Computed values

Q: What does HSE06 give for Be on Si's site in α-quartz SiO2 (P3221) (net spin 1 μB at charge -1 and 0 μB at charge -2) (remark: such energies were too low in their lab check)?
A: The vertical transition energy for radiative electron capture, initial charge state -1 is 2.76 eV, the vertical defect-to-conduction-band transition energy, initial charge -2 is 5.32 eV, the Eem for hole capture at q = -2 (vertical, if radiative) is 2.50 eV and the vertical photoionisation energy for hole release from charge state -1 is 5.06 eV.

Task: estimate the scalar-relativistic PBE0 result for a two-atom system of uncharged H and Cu in free space (lowest-energy electronic solution found, vs. two non-interacting atoms) (remark: not checked against measurements).
Answer: interaction energy at a separation of 0.6 Å 30.13 eV, interaction energy at a separation of 0.7 Å 16.17 eV, interaction energy at a separation of 0.8 Å 8.245 eV, interaction energy at a separation of 0.9 Å 3.531 eV, interaction energy at a separation of 1 Å 0.692 eV and interaction energy at a separation of 1.1 Å -0.995 eV

Q: What does r2SCAN-D4//ωB97X-D3(BJ) give for gaseous Zr(OMe)2 (name: dimethoxozirconium) (remark: not checked against measurements)?
A: The vertical detachment energy of the anion is 0.51 eV.

Task: estimate the DD-PBE0 on HSE06 geometries result for a C atom occupying an O lattice site in OZn (charge 0, spin 1, about C1 symmetry, nucleus: Zn with 3 O at 1.96 to 2.00 Å and 1 C at 2.01 Å, 2.01 Å from the atom with the most spin) (remark: the isotropic part lacks core polarization).
Answer: isotropic hyperfine coupling constant of ⁶⁷Zn 19.1 MHz and ⁶⁷Zn anisotropic hyperfine constant b (A∥ = a + 2b) 4.79 MHz

Task: estimate the r2SCAN+rVV10 result for a gain peak (mostly the Si-H stretch of SiH bonded to three Si) in the infrared difference spectrum (after less before, reacting groups only, field normal to the surface, 20 cm-1 line width) of the step Si2H6(g) → SiH3* + SiH3* (at two bonded surface atoms (bare Ge and bare Ge)) on otherwise hydrogen-terminated Si(110) surface (cell area 1.3 nm²) (remark: not checked against measurements; this method's intensities are noisy on Si and Ge, and weak ones by twofold or more; the product may have lower forms).
Answer: IR band strength gained per cell, quoted for a single line with the same peak height 12 km/mol

Task: estimate the r2SCAN+rVV10//rev-vdW-DF2 result for the reaction Ir(MeCp)(cod)* + O* → Ir(cyclo[C(CH2)CHCHCHCH])(cod)* + OH* on Ir(111) (cod: 1,5-cyclooctadiene) (remark: the same calculation in rev-vdW-DF2 missed its lab check).
Answer: activation energy relative to the separately adsorbed reactants 1.12 eV

Task: estimate the HSE06 result for amorphous In-W oxide (In:W = 14:1) (remark: a learned potential made the glass; not checked against measurements).
Answer: In contribution to the CBM 46 %, W contribution to the CBM 1 % and O contribution to the CBM 53 %

Q: What does rev-vdW-DF2 give for solid Zn2(C11H17)2 (C11H17 has SMILES CCc1c(C)c(C)[c-](C)c1C) (molecular crystal in the P1̄ structure, primitive cell of 2 formula units)?
A: The mean r(Zn–C) is 2.285 Å, the mean Zn-Zn bond length is 2.279 Å, the minimum intermolecular C–H distance is 2.58 Å, the intermolecular d_min(H···H) is 2.14 Å, the intermolecular d_min(C···C) is 3.47 Å and the minimum intermolecular Zn–C distance is 3.67 Å.

Q: What does optB86b-vdW give for an antiparallel bilayer of ZrS2 on H-MoTe2 midway between AbA BaC and AbA CbA stacking (site order bottom to top, uppercase = anion, coherently strained layers) (remark: not checked against measurements; rough, as the gap is nearly or fully closed)?
A: The electrostatic potential step Δφ across the slab (vacuum above minus below) is -465.6 mV.

Q: What does rev-vdW-DF2 give for Ge substituting for one Ni atom at a depth of 0.3 Å in Ni/Si-terminated NiSi(111) (axes chosen so that b < a < c) (remark: this method missed its lab check on pure metals)?
A: The incorporation energy of Ge in place of Ni with respect to crystalline Ge and ferromagnetic crystalline Ni is 1.09 eV and the segregation energy E_seg with respect to the same type of site at a depth of 4.0 Å (negative if this site is favoured) is -1.86 eV.

Task: estimate the HSE06 + transition-state theory with a kT/h prefactor result for an N-Si2 dangling bond near the polar Al₀.₂₅Ga₀.₇₅N/Si₃N₄ interfaces (3.3 Å into the amorphous Si3N4 from interface 2, the N face, (000-1), of Al0.25Ga0.75N against Si3N4, total charge +1, reaction: N-H + H on an anion → bare N + H2) (remark: one path at one site in one model; the bonds that change differ from those named; an end point may not be fully relaxed; more than one step, with one saddle converged; a lower spin state wasn't relaxed; not checked against measurements).
Answer: log10(kf/s⁻¹) with zero-point energy correction at 125 °C -37.8 and log10(kf/s⁻¹) with zero-point energy correction at 400 °C -16.9

Task: estimate the LAK on r2SCAN geometries result for an In atom (bonded to 6 O; 2.78 Å from the defect) at interstitial H (charge -1; as a hydroxyl; nearest metals Zn at 2.4 Å, In at 2.7 Å, In at 2.8 Å, Ga at 2.8 Å and Ga at 3.0 Å) in amorphous In-Ga-Zn oxide (In:Ga:Zn = 1:3:2) (remark: such values missed their lab check, which had only other elements; a learned potential made the glass; it may ionize in a larger cell; metals trap two of the electrons, and in HSE06 such forms are almost never as stable as charge +1).
Answer: C_Q(¹¹⁵In) -129 MHz

Q: What does B2GP-PLYP-D3(BJ)//ωB97X-D3(BJ) give for the gas-phase dissociative ionization e⁻ + ZrCp(OH)2 → ZrCp(OH)⁺ + OH + 2 e⁻ (remark: not checked against measurements)?
A: The thermodynamic energy threshold E_thr at 0 K is 11.26 eV.

Q: What does HSE06 on r2SCAN geometries give for a Zn atom (bonded to 5 O; 3.48 Å from the defect) at an O vacancy holding one H (charge -1; as H on metal; the missing O was bonded to 1 In, 1 Ga and 1 Zn; nearest metals Zn at 1.9 Å, In at 2.2 Å, Ga at 2.4 Å, Ga at 3.0 Å and Ga at 3.4 Å) in amorphous mixed oxide of indium, gallium and zinc in the atomic proportions 2:1:1 (remark: such values missed their lab check; a learned potential made the glass; metals trap two of the electrons, and in HSE06 such forms are almost never as stable as charge +1; includes a lasting rearrangement of the glass)?
A: The ⁶⁷Zn C_Q is -11.7 MHz.

Task: estimate the r2SCAN-D4//ωB97X-D3(BJ) result for the gas-phase ion-pair formation e⁻ + CoBr(CO)2 → CoBr(CO)⁻ + CO⁺ + e⁻ (remark: not checked against measurements).
Answer: thermodynamic energy threshold E_thr at 0 K 13.10 eV

Task: estimate the scalar-relativistic MP2 result for a two-atom system of uncharged Al and Y in free space (lowest-energy electronic solution found, vs. two non-interacting atoms) (remark: not checked against measurements; less sure, as one determinant describes the pair poorly).
Answer: interaction energy at a separation of 2.4 Å -0.476 eV

Q: What does LDA on r2SCAN+rVV10 geometries give for a 180° domain wall lying on (112̄0) in R3c LiTaO₃ (Y domain wall, εxx = εyy = -3% with z along the polar axis) (remark: not checked against measurements)?
A: The DW energy is 81 mJ/m² and the domain-wall sideways-motion barrier per unit area (entire wall advancing one step) is 57.7 mJ/m².

Task: estimate the r2SCAN result for an extra Sc atom in hydrogenated amorphous silicon carbonitride (SiCN:H) with 39% H (charge +1, mean over cells) (remark: the glass is a bond-switching model).
Answer: Bader charge of Sc in the initial-state minimum before the hop 1.91 e, net spin moment at the start of migration 0 μB, d_min(Sc–X), X = any atom, migration initial state 1.98 Å and strain energy of the glass in the initial state of migration 5.97 eV

Q: What does LDA give for polar orthorhombic Hf₀.₅Zr₀.₅O₂ (space group 29) with cation-site Ca at 6.25% and compensating O vacancies on 3.12% of the O sublattice (fully relaxed, single Hf₁₅Zr₁₅Ca₂O₆₂ SQS)?
A: The tr(ε^S)/3 (static, relative) is 22.9, the εa at fixed strain (static, long axis) is 20.0, the ε22(0), electronic plus ionic, at fixed strain is 23.6 and the low-frequency dielectric constant along [001], the polar axis, at constant strain is 25.2.

Q: What does HISS give for Sb_Si at a Si dangling-bond site backed by three O atoms near the SiO₂/4H-SiC{0001} interface (d = 4.6 Å into a-SiO₂ from interface 1, 4H-SiC(0001) Si face / a-SiO₂) (remark: one site in one model; not checked against measurements)?
A: The passivation reaction energy (negative if exothermic) exchanging atoms with rhombohedral Sb and Si (Fermi level at mid-gap of 4H-SiC) is 2.06 eV.

Q: What does ωB97M-V/SMD//B3LYP-D4 give for the cleavage of the Si–N bond of the silicon nitride cluster model SiF₃-NHSi(OH)₃ by HF in aqueous solution (3 additional explicit water molecules, 1 M etchant, associative mechanism) (remark: this method missed its lab check; ωB97M-V's Si-N barriers are far below those from measured etch rates)?
A: The ΔG‡ component at 25 °C from the electronic energy in vacuum is -5.7 kJ mol⁻¹, the continuum solvation contribution to the Gibbs energy of activation at 25 °C is 53.0 kJ mol⁻¹, the ΔZPVE term in ΔG‡ (25 °C) is -10.3 kJ mol⁻¹, the finite-temperature enthalpy correction to the Gibbs free energy barrier (without ZPVE) at 25 °C is -0.5 kJ mol⁻¹ and the -TΔS term in the Gibbs free energy barrier at 25 °C is -0.8 kJ mol⁻¹.

Task: estimate the PBEsol (partly with r2SCAN force constants) + T-matrix and Boltzmann transport result for Ge on In's site in zinc-blende InAs (F-43m) (charge +1, no free-carrier scattering, 1e20 defects/cm³) (remark: the same calculation in r2SCAN missed its lab check on dopants that give free carriers; the defect's scattering is probably a little low; the host's gap nearly or wholly closes in this functional).
Answer: kL (T = 200 K) 25.2 W m⁻¹ K⁻¹, kL (T = 400 K) 11.8 W m⁻¹ K⁻¹ and kL (T = 600 K) 7.37 W m⁻¹ K⁻¹

Q: What does r2SCAN give for the CTB on (111) in GaP (F4̄3m, cubic) (rotation-type twin)?
A: The expansion normal to the fault plane is 0.015 Å and the electron potential energy discontinuity at the fault, positive if higher on the cation-face side is -0.005 eV.

Q: What does harmonic transition-state theory on rev-vdW-DF2 give for *SiHN(CH₃)₂ → *N(CH₃)₂ + *SiH on the Si-terminated (110) facet of Mo₅Si₃ (remark: this method missed its lab check on barriers)?
A: The log10 of the forward rate coefficient in s⁻¹ at 200 °C is 2.0, the log10 of the forward rate coefficient in s⁻¹ at 300 °C is 3.8, the log10 of the forward rate coefficient in s⁻¹ at 400 °C is 5.0 and the log10 of the reverse rate constant in s⁻¹ at 300 °C, per site at unit coverages is 1.9.

Q: What does scalar-relativistic r2SCAN give for a two-atom system of uncharged H and Ag in free space (projectile: H, target: Ag at rest, energy: lab frame, scattering: classical, potential: repulsive part, state: lowest found) (remark: not checked against measurements)?
A: The nuclear stopping cross section at 101 eV is 1.90 eV Å², the nuclear stopping cross section at 303 eV is 2.85 eV Å², the nuclear stopping cross section at 1009 eV is 3.48 eV Å² and the nuclear stopping cross section at 3028 eV is 3.33 eV Å².

Task: estimate the r2SCAN result for a freestanding 1.02-nm-thick (100)-oriented thin film of Al₃Sc (Pm3̄m, cubic) (5 atomic layers thick, Al-terminated top and bottom, current in the [011] direction at 300 K) (remark: not checked against measurements).
Answer: ballistic-limit G/W 6.94 G₀/nm, ballistic Landauer conductance per cross-sectional area G/A 0.527 ×10¹⁵ S/m², ballistic conductance per area normalized to the bulk value 0.922 and electrical conductivity normalized to the bulk value for the same constant relaxation time 0.841

Task: estimate the ωB97X-D3(BJ) result for gaseous PdI⁺ (triplet, cation of: palladium monoiodide) (remark: a ground state's spin is unsure).
Answer: d(Pd–I) 2.531 Å

Q: What does r2SCAN+rVV10 give for MoO₂Cl₂ adsorbed on the clean Rh(111) surface (molecular adsorbate, areal density 1.01 nm⁻²) (remark: at best metastable, as a reacted form is lower in r2SCAN+rVV10)?
A: The Q_Bader(adsorbate), net is -0.57 e and the ΔΦ_ads is 0.56 eV.

Q: What does optB88-vdW//rev-vdW-DF2 give for Mo(CH3NCH2)(N(CH3)2)3 adsorbed on Si-terminated Mo3Si(110) (remark: the same calculation in rev-vdW-DF2 missed its lab check)?
A: The formation energy (reference phases: Mo(s), CH₄(g), NH₃(g), H₂(g)) is 5.90 eV.

Task: estimate the rev-vdW-DF2//r2SCAN+rVV10 result for tricarbonyl(cycloheptatriene)molybdenum adsorbed on a full inhibitor layer of butylphosphonic acid (bound by BuPO3H2 → PC4H10O3* + ½ H2; 5.6 per nm²) on bare TiN(100) slab (1.78 nm² supercell) (remark: not checked against measurements).
Answer: ΔE_ads for the molecularly adsorbed state (negative = stable) -0.38 eV

Task: estimate the scalar-relativistic CCSD(T) result for an isolated pair of neutral Al and Br atoms (lowest electronic state found, relative to the separate atoms) (remark: not checked against measurements).
Answer: interaction energy at a separation of 1.1 Å 56.83 eV, interaction energy at a separation of 1.2 Å 37.95 eV, interaction energy at a separation of 1.3 Å 24.40 eV, interaction energy at a separation of 1.4 Å 14.75 eV, interaction energy at a separation of 1.5 Å 8.015 eV and interaction energy at a separation of 1.6 Å 3.409 eV

Task: estimate the r2SCAN result for marcasite-type NiSb₂ (r2SCAN-optimized geometry with lattice parameters c < a < b).
Answer: specific Sharvin conductance, (001) plane 0.533 ×10¹⁵ S/m², specific Sharvin conductance, (100) plane 0.496 ×10¹⁵ S/m², specific Sharvin conductance, (010) plane 0.459 ×10¹⁵ S/m², specific Sharvin conductance, (110) plane 0.493 ×10¹⁵ S/m², specific Sharvin conductance, (101) plane 0.541 ×10¹⁵ S/m² and specific Sharvin conductance, (011) plane 0.516 ×10¹⁵ S/m²